Computed values

crystal  system  method  remark  Br 3d5/2 XPS chemical shift referenced to the Br atom bonded to Si in the free SiBr4 molecule [eV]  initial-state term of ΔEB(Br 3d5/2) relative to Br attached to Si in SiBr4 gas [eV]  Br 3d5/2 BE shift due to final-state effects, referenced to Br bound to Si in SiBr4 vapor [eV]
bare monoclinic HfO2(-111)  Br atom (in Br3Si; bonded to Si, and to Hf of the surface; one of 2 alike) of reacted SiBr4 (split into Br3Si (on Hf and O) and Br (on Hf)), coverage 0.76 per nm²  r²SCAN ΔSCF on r²SCAN+rVV10 geometries  not checked against measurements; other products may be lower  -0.65  0.44  -1.09